DFT results

trigonal Al2 In1 P3 (space group P3m1), under biaxial strain of -1.2% in the (0001) plane by PET-OMAD-S (machine-learned potential) → energy relative to the unstrained cell 3.186 meV/atom, mean in-plane stress, positive in tension -1.951 GPa
trigonal Mg1 O4 Zn3 (space group P3m1), under biaxial strain of +1.2% in the (0001) plane by PET-OMAD-S (machine-learned potential) → energy relative to the unstrained cell 2.173 meV/atom, mean in-plane stress, positive in tension 2.419 GPa
orthorhombic Ge1 O4 Si1 (space group Cmmm), uniaxially strained by +3% along [010], zero transverse strain by PBE → energy relative to the unstrained cell 10.28 meV/atom, uniaxial stress, positive in tension 12.18 GPa
In3AlSb2As2 (space group C2), -0.8% biaxial strain in the (100) plane by PBEsol → energy relative to the unstrained cell 1.056 meV/atom, mean in-plane stress, positive in tension -0.594 GPa